Computed values

crystal, symmetry, system, method, remark, specific surface energy [J m⁻²], experimental value
Cu2As, P4/nmm, "(100) surface plane, t_film = 7.5 Å", r2SCAN+rVV10, doubtful: it includes the strain energy of another functional's geometry, 1.18, -
Sc3In2N5, Immm, "(010) surface, 4.5 Å film", rev-vdW-DF2, doubtful: it includes the strain energy of another functional's geometry, 1.19, -
ZrTiN2, P4/mmm, "(110) surface plane, t_film = 4.4 Å", PET-OMat-S (machine-learned potential), -, 1.13, -
TiW4, C2/m, "(100) surface, 6.4 Å film", EAM (force field), -, 3.18, -
orthorhombic perovskite lanthanum gallate, -, "(100) surface plane, t_film = 8.3 Å", GGA-PBE, doubtful: it includes the strain energy of another functional's geometry, 0.95, -
ZrTiCu2, P4/mmm, "(110) surface plane, t_film = 6.7 Å", EAM (force field), -, 1.88, -
Ga2AlNP2, P3m1, "(11-20) surface plane, t_film = 3.6 Å", WC, doubtful: it includes the strain energy of another functional's geometry, 0.54, -
Cd3SeTe2, Imm2, "(010) surface, 6.9 Å film", GGA-PBE, -, 0.23, -
CuIn2, C2/m, "(010) surface plane, t_film = 7.1 Å", LDA, doubtful: it includes the strain energy of another functional's geometry, 0.59, -
VCr3B3C, Amm2, "(010) surface plane, t_film = 5.9 Å", GGA-PBEsol, doubtful, 4.04, -
SrCaSbI, P4/mmm, "(110) surface, 6.6 Å film", GGA-PBEsol, -, 0.27, -
PtAg3Cu4, R3m, "(11-20) surface, 6.8 Å film", EAM (force field), -, 1.47, -
VCoNiSi3, R3m, "(11-20) surface plane, t_film = 3.8 Å", GGA-PBEsol, -, 2.22, -
Pb4SnSe5, I4/mmm, "(100) surface plane, t_film = 4.3 Å", SevenNet-l3i5 (machine-learned potential), -, 0.15, -
hcp elemental silver, -, "(0001) surface plane, t_film = 11.7 Å", MACE-MPA-0 (machine-learned potential), -, 0.70, Ag (Fm-3m): mean surface energy = 1.13 J/m²
HfTiH4, R-3m, "(11-20) surface, 6.6 Å film", PET-MAD-S 1.6 (machine-learned potential), -, 1.73, -
CoCu3, C2/c, "(001) surface, 7.0 Å film", GGA-PBEsol, -, 2.14, -
α-quartz silicon dioxide, -, "(0001) surface plane, t_film = 5.5 Å", GGA-PBEsol, doubtful: it includes the strain energy of another functional's geometry, 2.27, "SiO2 (quartz, P3121): mean surface energy = 0.78 J/m² (powder)"
HfTiGe2Si2, C2, "(100) surface, 4.3 Å film", MACE-MPA-0 (machine-learned potential), -, 1.21, -
titania(B), -, "(001) surface plane, t_film = 12.7 Å", MACE-MPA-0 (machine-learned potential), -, 0.35, "TiO2 (rutile, P42/mnm): mean surface energy = 2.2 J/m² (anhydrous surface)"
NaI (sodium iodide), Fm-3m, "(110) surface plane, t_film = 11.3 Å", GGA-PBEsol, -, 0.23, -
NiSbS, P213, "(001) surface, 11.9 Å film", r²SCAN, doubtful: it includes the strain energy of another functional's geometry, 0.52, -
chalcopyrite copper gallium disulfide, -, "(110) surface plane, t_film = 3.8 Å", PET-MAD-S 1.6+D3(BJ) (machine-learned potential), -, 0.61, -
Sr3P4, Fdd2, "(010) surface plane, t_film = 4.3 Å", GGA-PBEsol, -, 0.61, -